First-principles data

Ba3Th3MoSb2 (space group P-62m) by PBEsol => volume 33.3 Å³ per atom
Ca₇Ge₂S₆ (space group #166) by r2SCAN => volume 23.3 Å³ per atom
CsTa2O2 (space group I4/mmm) by r2SCAN => volume 18.7 Å³ per atom
Os₂GaAl₃ (space group #5) by r2SCAN => volume 13.9 Å³ per atom
Ra2PO2N2H (space group P212121) by r²SCAN+D4 => volume 15.3 Å³ per atom
YCuO3 (space group C2) by r²SCAN+U => volume 12.4 Å³ per atom
Hf₄AsN₄Te (space group #65) by r2SCAN => volume 17.0 Å³ per atom
MgNi21In6N7 (space group R-3) by r2SCAN => volume 11.2 Å³ per atom
MgNi₂O₄ (space group #141) by HSE06 => volume 9.8 Å³ per atom
SmZr₂N₃ (space group #12) by r2SCAN => volume 13.2 Å³ per atom
YFe4B (space group P6/mmm) by r2SCAN => volume 13.1 Å³ per atom
TaIr8 (space group I4/mmm) by r2SCAN => volume 14.5 Å³ per atom
Pd6Ge2Te (space group Pnma) by r²SCAN+rVV10 => volume 16.2 Å³ per atom
Sr₂Ca₃PbS₆ (space group #12) by r²SCAN+rVV10 => volume 24.9 Å³ per atom
PtTeO₃ (space group #62) by HSE06+D3 => volume 13.8 Å³ per atom
Ti₆Nb₂₁C₂₆ (space group #225) by r2SCAN => volume 11.2 Å³ per atom